DFT results

Within harmonic transition-state theory on rev-vdW-DF2, the reaction Mo(CH3NCH2)* → Mo* + CH3NCH2* on Mo/Si-terminated tetragonal MoSi2(110) (remark: this method missed its lab check on barriers; the saddle has no imaginary mode on a rigid slab) is found to have a log10 of the forward rate constant in s⁻¹ at 200 °C of 4.8, a log10 of the forward rate constant in s⁻¹ at 300 °C of 6.1, a log10 of the forward rate constant in s⁻¹ at 400 °C of 6.9 and a lg(k_rev/s⁻¹) at 300 °C, site-normalised, unit coverages of 6.4. the reaction Mo(CH2CHCH2)Cp(CO)2* → Mo(CH2CHCH2)Cp(CO)* + CO* on Mo(321) precovered with 10.8 H per nm² (1.67 nm² cell) was studied in harmonic transition-state theory on optB88-vdW//rev-vdW-DF2 (remark: the same calculation in rev-vdW-DF2 missed its lab check on clean surfaces' barriers; an adsorbate's ring lies on the surface, and has nearly left its metal; the saddle has no imaginary mode on a rigid slab; may be too fast, as any rise to the separated fragments isn't counted), where its log10 of the forward rate constant in s⁻¹ at 200 °C equals 11.8, its log10 of the forward rate constant in s⁻¹ at 300 °C equals 12.2 and its log10 of the forward rate constant in s⁻¹ at 400 °C equals 12.4. Within harmonic transition-state theory on RPBE//rev-vdW-DF2, the reaction MoHCp2* → MoH(Cp)* + (Cp)* on Mo/N-terminated β-Mo2N(001) (remark: an adsorbate's ring lies on the surface, and has nearly left its metal; no saddle, as the path falls straight to the products) is found to have a log10 of the forward rate constant in s⁻¹ at 200 °C of 13.0, a log10 of the forward rate constant in s⁻¹ at 300 °C of 13.0 and a log10 of the forward rate constant in s⁻¹ at 400 °C of 13.0. Co(tmeda)Cl2* + SiCl3* → Co(tmeda)Cl* + SiCl4* on the Co/Si-terminated CoSi2(110) surface (tmeda: tetramethylethylenediamine) was studied in harmonic transition-state theory on r2SCAN+rVV10//rev-vdW-DF2 (remark: the same calculation in rev-vdW-DF2 missed its lab check on barriers; a lower minimum lies just before the saddle; only an estimate, as no saddle converged; further bonds break past the saddle), where its log10 of the forward rate constant in s⁻¹ at 200 °C, per site at unit coverages equals 9.0, its log10 of the forward rate constant in s⁻¹ at 300 °C, per site at unit coverages equals 9.8 and its log10 of the forward rate constant in s⁻¹ at 400 °C, per site at unit coverages equals 10.4. Within harmonic transition-state theory on RPBE//rev-vdW-DF2, dissociation of adsorbed AlH(CH3)Cl into Al(CH3)Cl* and H* on Al-terminated NiAl(100) is found to have a log10 of the forward rate constant in s⁻¹ at 200 °C of 9.4, a log10 of the forward rate constant in s⁻¹ at 300 °C of 10.1, a log10 of the forward rate constant in s⁻¹ at 400 °C of 10.5, a lg(k_rev/s⁻¹) at 300 °C, site-normalised, unit coverages of 9.1 and a log₁₀ of the surface reaction probability per collision from the gas phase at 300 °C of 0.0. Within harmonic transition-state theory on r2SCAN+rVV10//rev-vdW-DF2, the reaction Ni(tmeda)Cl* → NiCl* + tmeda* on Ni(111) (tmeda: tetramethylethylenediamine) (remark: the same calculation in rev-vdW-DF2 missed its lab check on barriers; only an estimate, as no saddle converged) is found to have a log10 of the forward rate constant in s⁻¹ at 200 °C of -0.4, a log10 of the forward rate constant in s⁻¹ at 300 °C of 1.9, a log10 of the forward rate constant in s⁻¹ at 400 °C of 3.6 and a lg(k_rev/s⁻¹) at 300 °C, site-normalised, unit coverages of 9.5. CH3NC(CH)N* → CH3NCCH* + N* on Al/Cu-terminated θ-CuAl2(101) was studied in harmonic transition-state theory on r2SCAN+rVV10//rev-vdW-DF2 (remark: the same calculation in rev-vdW-DF2 missed its lab check on barriers; the surface itself rearranges), where its log10 of the forward rate constant in s⁻¹ at 200 °C equals 1.8, its log10 of the forward rate constant in s⁻¹ at 300 °C equals 4.0, its log10 of the forward rate constant in s⁻¹ at 400 °C equals 5.5 and its lg(k_rev/s⁻¹) at 300 °C, site-normalised, unit coverages equals 7.9. the reaction Ti(N(CH3)2)2Cl2* → Ti(CH3NCH2)(N(CH3)2)Cl2* + H* on Al-terminated γ-TiAl(110) precovered with 6.6 H per nm² (1.37 nm² cell) was studied in harmonic transition-state theory on rev-vdW-DF2 (remark: this method missed its lab check on clean surfaces' barriers; the layer rearranges into a lower form than its reference; the layer has a lower arrangement that the search missed; counts from the reactant's rearranged layer; the top may be too high, as its layer is in a higher form than the reactant's; may be too fast, as any rise to the separated fragments isn't counted), where its log10 of the forward rate constant in s⁻¹ at 200 °C equals -3.0, its log10 of the forward rate constant in s⁻¹ at 300 °C equals 0.0 and its log10 of the forward rate constant in s⁻¹ at 400 °C equals 2.1. Within harmonic transition-state theory on rev-vdW-DF2, the reaction Ir(C2H4)2(Cp)* → Ir(C2H4)2* + (Cp)* on Ir(211) (remark: this method missed its lab check on barriers; an adsorbate's ring lies on the surface, and has nearly left its metal; the saddle has no imaginary mode on a rigid slab; it probably has a faster way to split) is found to have a log10 of the forward rate constant in s⁻¹ at 200 °C of 12.4, a log10 of the forward rate constant in s⁻¹ at 300 °C of 12.4 and a log10 of the forward rate constant in s⁻¹ at 400 °C of 12.4. Within harmonic transition-state theory on optB88-vdW//rev-vdW-DF2, the reaction Ni(CH2CHCH2)(Cp)* → Ni(CH2CHCH)(Cp)* + H* on Ni/Si-terminated NiSi(010) (axes b < a < c) (remark: the same calculation in rev-vdW-DF2 missed its lab check on barriers) is found to have a log10 of the forward rate constant in s⁻¹ at 200 °C of 5.6, a log10 of the forward rate constant in s⁻¹ at 300 °C of 6.9, a log10 of the forward rate constant in s⁻¹ at 400 °C of 7.9 and a log₁₀ of the surface reaction probability per collision from the gas phase at 300 °C of 0.0. Within harmonic transition-state theory on r2SCAN+rVV10//rev-vdW-DF2, SiH2I2* → SiHI2* + H* on the Si-terminated MnP-type RhSi(011) surface (b < a < c setting) with 12.6 Si nm⁻² preadsorbed (1.58 nm² cell) (remark: the same calculation in rev-vdW-DF2 missed its lab check on clean surfaces' barriers; the search may have missed a lower arrangement of the layer) is found to have a log10 of the forward rate constant in s⁻¹ at 200 °C of 9.5, a log10 of the forward rate constant in s⁻¹ at 300 °C of 10.1, a log10 of the forward rate constant in s⁻¹ at 400 °C of 10.4, a lg(k_rev/s⁻¹) at 300 °C, site-normalised, unit coverages of 1.8 and a log₁₀ of the surface reaction probability per collision from the gas phase at 300 °C of -1.3. the elementary step *HfNBr → *HfBr + *N on the Hf/N-terminated (100) facet of HfN was studied in harmonic transition-state theory on rev-vdW-DF2 (remark: this method missed its lab check on barriers), where its log10 of the forward rate constant in s⁻¹ at 200 °C equals -22.7, its log10 of the forward rate constant in s⁻¹ at 300 °C equals -16.5, its log10 of the forward rate constant in s⁻¹ at 400 °C equals -12.2 and its lg(k_rev/s⁻¹) at 300 °C, site-normalised, unit coverages equals 8.9. the reaction Rh(CH3)(CO)2* + H* → Rh(CO)2* + CH4* on Rh(100) was studied in harmonic transition-state theory on r2SCAN+rVV10//rev-vdW-DF2 (remark: the same calculation in rev-vdW-DF2 missed its lab check on barriers; the saddle is only one stage's, and another may be higher; DFT didn't follow the whole path), where its log10 of the forward rate constant in s⁻¹ at 200 °C, per site at unit coverages equals 5.8, its log10 of the forward rate constant in s⁻¹ at 300 °C, per site at unit coverages equals 7.0, its log10 of the forward rate constant in s⁻¹ at 400 °C, per site at unit coverages equals 7.9 and its lg(k_rev/s⁻¹) at 300 °C, site-normalised, unit coverages equals 5.9. the elementary step RuCl2(CO)3* + H* → RuCl(CO)3* + HCl* on Ru(0001) was studied in harmonic transition-state theory on optB88-vdW//rev-vdW-DF2 (remark: the same calculation in rev-vdW-DF2 missed its lab check on barriers; the path's real top is probably higher; only an estimate, as no saddle converged), where its log10 of the forward rate constant in s⁻¹ at 200 °C, per site at unit coverages equals -5.0, its log10 of the forward rate constant in s⁻¹ at 300 °C, per site at unit coverages equals -1.8 and its log10 of the forward rate constant in s⁻¹ at 400 °C, per site at unit coverages equals 0.4. the reaction ZrBr3* → ZrBr2* + Br* on Al-terminated D023-ZrAl3(110) was studied in harmonic transition-state theory on rev-vdW-DF2 (remark: this method missed its lab check on barriers), where its log10 of the forward rate constant in s⁻¹ at 200 °C equals 9.8, its log10 of the forward rate constant in s⁻¹ at 300 °C equals 10.3, its log10 of the forward rate constant in s⁻¹ at 400 °C equals 10.7 and its lg(k_rev/s⁻¹) at 300 °C, site-normalised, unit coverages equals 7.8. the reaction Cu(acac)* → Cu(CH3C(O)CHC(CH2)O)* + H* on Al/Cu-terminated η2-CuAl(001) (axes b < c < a) (acac: acetylacetonate) was studied in harmonic transition-state theory on rev-vdW-DF2 (remark: this method missed its lab check on barriers), where its log10 of the forward rate constant in s⁻¹ at 200 °C equals 3.6, its log10 of the forward rate constant in s⁻¹ at 300 °C equals 5.3, its log10 of the forward rate constant in s⁻¹ at 400 °C equals 6.5 and its lg(k_rev/s⁻¹) at 300 °C, site-normalised, unit coverages equals 2.1. the reaction cyclo[CH2CH2CH2CH2CH]* → cyclo[CH2CH2CH2CHCH]* + H* on Pt(111) was studied in harmonic transition-state theory on rev-vdW-DF2 (remark: this method missed its lab check on barriers), where its log10 of the forward rate constant in s⁻¹ at 200 °C equals 8.6, its log10 of the forward rate constant in s⁻¹ at 300 °C equals 9.4, its log10 of the forward rate constant in s⁻¹ at 400 °C equals 9.9 and its lg(k_rev/s⁻¹) at 300 °C, site-normalised, unit coverages equals 4.9. SiH3Cl* → SiH3* + Cl* on Si-terminated C54-TiSi2(111) with 15.4 F/nm² preadsorbed (1.36 nm² cell) was studied in harmonic transition-state theory on r2SCAN+rVV10//rev-vdW-DF2 (remark: the same calculation in rev-vdW-DF2 missed its lab check on clean surfaces' barriers; the surface itself rearranges; the layer rearranges into a lower form than its reference; the layer has a lower arrangement that the search missed; the barrier may be too high, as the path starts above the reactants' lowest state; counts from the reactant's rearranged layer; the top may be too high, as its layer is in a higher form than the reactant's; may include a further rebuilding of the surface), where its log10 of the forward rate constant in s⁻¹ at 200 °C equals -11.2, its log10 of the forward rate constant in s⁻¹ at 300 °C equals -7.3 and its log10 of the forward rate constant in s⁻¹ at 400 °C equals -4.6. the reaction Si2H6* → 2 SiH3* on Si-terminated IrSi(011) (axes b < a < c) precovered with 5.1 F per nm² (1.57 nm² cell) was studied in harmonic transition-state theory on rev-vdW-DF2 (remark: this method missed its lab check on clean surfaces' barriers; an adsorbed state may be short-lived; it may split as it lands; only an estimate, as no saddle converged; further bonds break past the saddle), where its log10 of the forward rate constant in s⁻¹ at 200 °C equals 5.9, its log10 of the forward rate constant in s⁻¹ at 300 °C equals 7.1 and its log10 of the forward rate constant in s⁻¹ at 400 °C equals 8.0. SiH2Cl* dissociation into SiHCl* + H* on ScSi(010) (Sc/Si termination, c < a < b setting) was studied in harmonic transition-state theory on rev-vdW-DF2 (remark: this method missed its lab check on barriers; the barrier may be far too high, as the top wasn't joined to the reactant; no saddle, as the path falls straight to the products), where its log10 of the forward rate constant in s⁻¹ at 200 °C equals 8.2, its log10 of the forward rate constant in s⁻¹ at 300 °C equals 8.9 and its log10 of the forward rate constant in s⁻¹ at 400 °C equals 9.4. the reaction SiH2Br2* → SiHBr2* + H* on W(110) was studied in harmonic transition-state theory on r2SCAN+rVV10//rev-vdW-DF2 (remark: the same calculation in rev-vdW-DF2 missed its lab check on barriers; it probably has a faster way to split; the saddle is mainly another motion than the bond's breaking; further bonds break past the saddle), where its log10 of the forward rate constant in s⁻¹ at 200 °C equals 10.7, its log10 of the forward rate constant in s⁻¹ at 300 °C equals 11.1, its log10 of the forward rate constant in s⁻¹ at 400 °C equals 11.4, its lg(k_rev/s⁻¹) at 300 °C, site-normalised, unit coverages equals 8.3 and its log₁₀ of the surface reaction probability per collision from the gas phase at 300 °C equals 0.0. Within harmonic transition-state theory on RPBE//rev-vdW-DF2, the surface reaction MoO2Cl2* → MoOCl2* + O* on silicon-terminated Mo3Si(110) precovered with 3.7 N(CH3)2/nm² (1.35 nm² cell) (remark: the layer rearranges into a higher form than its reference, and a lower one may exist; the search may have missed a lower arrangement of the layer; may be too fast, as any rise to the separated fragments isn't counted; the reactant is unbound in this method, so this means little) is found to have a log10 of the forward rate constant in s⁻¹ at 200 °C of 7.9, a log10 of the forward rate constant in s⁻¹ at 300 °C of 8.8 and a log10 of the forward rate constant in s⁻¹ at 400 °C of 9.5. SiH4* → SiH3* + H* on Ni-precovered, Si-terminated NiSi2(111) (15.6 Ni/nm²) (1.15 nm² cell) was studied in harmonic transition-state theory on optB88-vdW//rev-vdW-DF2 (remark: the same calculation in rev-vdW-DF2 missed its lab check on clean surfaces' barriers), where its log10 of the forward rate constant in s⁻¹ at 200 °C equals 12.3, its log10 of the forward rate constant in s⁻¹ at 300 °C equals 12.3, its log10 of the forward rate constant in s⁻¹ at 400 °C equals 12.4, its lg(k_rev/s⁻¹) at 300 °C, site-normalised, unit coverages equals 12.0 and its log₁₀ of the surface reaction probability per collision from the gas phase at 300 °C equals 0.0. the reaction Al(C2H5)2(Cp)* → Al(C2H5)2* + (Cp)* on Al/Co-terminated CoAl(110) was studied in harmonic transition-state theory on r2SCAN+rVV10//rev-vdW-DF2 (remark: the same calculation in rev-vdW-DF2 missed its lab check on barriers; an adsorbate's ring lies on the surface, and has nearly left its metal; the program warned about an electronic state; no saddle was found on the path; the slab's lower magnetic state isn't used), where its log10 of the forward rate constant in s⁻¹ at 200 °C equals 7.1, its log10 of the forward rate constant in s⁻¹ at 300 °C equals 8.6 and its log10 of the forward rate constant in s⁻¹ at 400 °C equals 9.6. Within harmonic transition-state theory on RPBE//rev-vdW-DF2, the reaction CH2* → CH* + H* on Al-terminated Ni2Al3(10-11) is found to have a log10 of the forward rate constant in s⁻¹ at 200 °C of -0.3, a log10 of the forward rate constant in s⁻¹ at 300 °C of 2.1, a log10 of the forward rate constant in s⁻¹ at 400 °C of 3.7 and a lg(k_rev/s⁻¹) at 300 °C, site-normalised, unit coverages of -2.7. acac ligand loss from Al(C2H5)(acac)* to give Al(C2H5)* and acac* on RuAl(110) with Al/Ru termination (acac: acetylacetonate) was studied in harmonic transition-state theory on rev-vdW-DF2 (remark: this method missed its lab check on barriers; DFT didn't follow the whole path), where its log10 of the forward rate constant in s⁻¹ at 200 °C equals 4.4, its log10 of the forward rate constant in s⁻¹ at 300 °C equals 6.1, its log10 of the forward rate constant in s⁻¹ at 400 °C equals 7.4 and its lg(k_rev/s⁻¹) at 300 °C, site-normalised, unit coverages equals 10.6. SiH3CH3* → SiH2CH3* + H* on F-precovered, Si-terminated tetragonal WSi2(112) (16.9 F/nm²) (1.24 nm² cell) was studied in harmonic transition-state theory on rev-vdW-DF2 (remark: this method missed its lab check on clean surfaces' barriers; the surface itself rearranges; the layer rearranges into a lower form than its reference; the layer has a lower arrangement that the search missed; counts from the reactant's rearranged layer; the top may be too high, as its layer is in a higher form than the reactant's; may include a further rebuilding of the surface), where its log10 of the forward rate constant in s⁻¹ at 200 °C equals -8.1, its log10 of the forward rate constant in s⁻¹ at 300 °C equals -4.7 and its log10 of the forward rate constant in s⁻¹ at 400 °C equals -2.4. Within harmonic transition-state theory on optB88-vdW//rev-vdW-DF2, the elementary step SiCl4* → SiCl3* + Cl* on the Si-terminated (10-12) surface of TaSi2 at a preadsorbed Si coverage of 11.8 nm⁻² (1.53 nm² cell) (remark: the same calculation in rev-vdW-DF2 missed its lab check on clean surfaces' barriers; DFT didn't follow the whole path; may be too fast, as any rise to the separated fragments isn't counted) is found to have a log10 of the forward rate constant in s⁻¹ at 200 °C of 6.2, a log10 of the forward rate constant in s⁻¹ at 300 °C of 7.2, a log10 of the forward rate constant in s⁻¹ at 400 °C of 8.0 and a log₁₀ of the surface reaction probability per collision from the gas phase at 300 °C of -3.5.